Computed values

Within PBE+D3(BJ), As2SeTe2 in C2/m is found to have a shortest interatomic distance involving Te of 2.654 Å.